1. Cr3NiB2 (Fmm2, No. 42): r2SCAN logarithmic volume derivative of the magnetic moment 4.58, inverse volume compressibility 239 GPa
2. MnPt2Zn2 (Cmmm, No. 65): r2SCAN logarithmic volume derivative of the magnetic moment 0.39, inverse volume compressibility 152 GPa